Calculated properties

## hexagonal GaCu3Ca2 [P6_3/mmc, #194], neutral antisite calcium on the gallium sublattice, 36-atom cell
HSE06 results
density of states N(E) averaged over approximately E_F ± 0.4 eV: 0.393 states/eV per atom

## hexagonal VB2, tellurium replacing boron, 6.25% Te
r²SCAN results
density of states N(E) averaged over approximately E_F ± 0.4 eV: 0.548 states/eV per atom

## Zr3CoSi2 [Pnma]
PBEsol results
density of states N(E) averaged over approximately E_F ± 0.4 eV: 0.732 states/eV per atom

## trigonal V2Mo2S3Te5 [P3m1, #156], neutral tellurium vacancy (site 5 of 5), 36-atom cell
TASK results
density of states N(E) averaged over approximately E_F ± 0.4 eV: 0.177 states/eV per atom
spin polarization near the Fermi level: 45.88 %
total magnetization of the cell: 8.116 Bohr magnetons
highest spin moment of any atom: 2.030 Bohr magnetons

## trigonal TiZr3Sb2As2 [P3m1, #156], yttrium replacing zirconium (site 2 of 3), 1 in 12
HSE06 results
density of states N(E) averaged over approximately E_F ± 0.4 eV: 0.304 states/eV per atom

## Mg2CuGa8 [Cmmm]
LDA results
density of states N(E) averaged over approximately E_F ± 0.4 eV: 0.356 states/eV per atom

## Zr5Te6 [P-3m1]
HISS results
density of states N(E) averaged over approximately E_F ± 0.4 eV: 0.395 states/eV per atom

## cubic AlTi3C [Pm-3m, #221], bismuth replacing aluminum, 1 in 8
LDA results
density of states N(E) averaged over approximately E_F ± 0.4 eV: 0.780 states/eV per atom

## orthorhombic Ti2CaO4 [Cmcm, #63], barium replacing titanium, 1 in 12
rev-vdW-DF2 results
density of states N(E) averaged over approximately E_F ± 0.4 eV: 0.396 states/eV per atom

## hexagonal AlAu2Y3Mg3 [P-62m, #189], neutral interstitial magnesium, 27-atom cell
vdW-DF3-opt2 results
density of states N(E) averaged over approximately E_F ± 0.4 eV: 0.557 states/eV per atom

## monoclinic TaSc2BC [C2, #5]
r²SCAN+D3(BJ)-ATM results
density of states N(E) averaged over approximately E_F ± 0.4 eV: 0.488 states/eV per atom
energy relative to the composition-weighted average of Sc2TaC2 and Sc2TaB2 in their C2/c forms: -7.269 meV/atom

## monoclinic Nb2PdS2Se4 [C2/m, #12], neutral selenium vacancy (next to 2 Nb and 1 Pd), 27-atom cell
rVV10 results
density of states N(E) averaged over approximately E_F ± 0.4 eV: 0.370 states/eV per atom

## Ti8PbO9 [R3m], middle pair
r²SCAN+SOC results
density of states N(E) averaged over approximately E_F ± 0.4 eV: 0.291 states/eV per atom

## rhombohedral Cr3Nb2Si [R-3m, #166]
PBEsol+SOC results
density of states N(E) averaged over approximately E_F ± 0.4 eV: 0.678 states/eV per atom

## tetragonal Al5Ni [I4/mcm, #140]
TPSS results
density of states N(E) averaged over approximately E_F ± 0.4 eV: 0.288 states/eV per atom

## rhombohedral AuPd2RhBa6 [R3, #146], neutral palladium vacancy (next to 6 Ba and 1 Rh), 30-atom cell
HSE06 results
density of states N(E) averaged over approximately E_F ± 0.4 eV: 0.548 states/eV per atom

## orthorhombic In5FeSc [Pmmm, #47], ruthenium replacing iron, 1 in 4
LDA results
density of states N(E) averaged over approximately E_F ± 0.4 eV: 0.536 states/eV per atom
spin polarization near the Fermi level: -8.91 %
total magnetization of the cell: 1.071 Bohr magnetons
highest spin moment of any atom: 1.946 Bohr magnetons

## HfTi7N8 [C2/m], V substituting for Ti (site 4 of 4), 1 in 21
r²SCAN results
density of states N(E) averaged over approximately E_F ± 0.4 eV: 0.424 states/eV per atom

## hexagonal Al2Pt3Zr [P6_3/mmc, #194], nickel replacing aluminum, 1 in 12
r²SCAN+rVV10 results
density of states N(E) averaged over approximately E_F ± 0.4 eV: 0.375 states/eV per atom

## orthorhombic IrTa [Pmma, #51], bismuth replacing iridium (site 2 of 2), 1 in 12
HSE12 results
density of states N(E) averaged over approximately E_F ± 0.4 eV: 0.530 states/eV per atom

## hexagonal Cu2Ca2AsSb [P-6m2, #187], neutral interstitial arsenic, 24-atom cell
r²SCAN results
density of states N(E) averaged over approximately E_F ± 0.4 eV: 0.259 states/eV per atom

## triclinic CuPt2 [P-1, #2]
r²SCAN+SOC results
density of states N(E) averaged over approximately E_F ± 0.4 eV: 0.803 states/eV per atom

## rhombohedral Co3Fe5 [R-3m, #166], zinc replacing iron (next to 5 Co and 3 Fe), 1 in 20
r²SCAN+rVV10 results
density of states N(E) averaged over approximately E_F ± 0.4 eV: 0.382 states/eV per atom
spin polarization near the Fermi level: -26.23 %
total magnetization of the cell: 73.32 Bohr magnetons
highest spin moment of any atom: 3.000 Bohr magnetons

## hexagonal PdHfGe [P6_3mc, #186]
r²SCAN+SOC results
density of states N(E) averaged over approximately E_F ± 0.4 eV: 0.238 states/eV per atom

## tetragonal Co4ZrP2 [P4_2/mnm, #136]
r²SCAN results
density of states N(E) averaged over approximately E_F ± 0.4 eV: 0.786 states/eV per atom
spin polarization near the Fermi level: -40.75 %
highest spin moment of any atom: 1.319 Bohr magnetons

## ScZrNi4Al2 [P-6m2], Ga substituting for Al, 25% Ga
MS2 results
density of states N(E) averaged over approximately E_F ± 0.4 eV: 0.628 states/eV per atom

## hexagonal NbSe2 [P6_3/mmc, #194], scandium replacing niobium (site 2 of 2), 1 in 12
HSE06+D3(BJ) results
density of states N(E) averaged over approximately E_F ± 0.4 eV: 0.486 states/eV per atom

## monoclinic Zn6Ir3Mg2 [C2/m, #12], neutral iridium vacancy (next to 1 Ir, 3 Mg and 8 Zn), 33-atom cell
HSE06 results
density of states N(E) averaged over approximately E_F ± 0.4 eV: 0.285 states/eV per atom

## tetragonal Pt9Hf2Sc [P4/mmm, #123]
SOGGA results
density of states N(E) averaged over approximately E_F ± 0.4 eV: 0.364 states/eV per atom

## hexagonal Au2Nb [P6/mmm, #191], nickel replacing gold, 1 in 18
PBEsol results
density of states N(E) averaged over approximately E_F ± 0.4 eV: 0.335 states/eV per atom

## trigonal Pt3CaB [P-31m, #162], neutral interstitial calcium, 30-atom cell
HSE06 results
density of states N(E) averaged over approximately E_F ± 0.4 eV: 0.260 states/eV per atom

## cubic CoV3 [Pm-3n, #223]
PBEsol results
density of states N(E) averaged over approximately E_F ± 0.4 eV: 1.030 states/eV per atom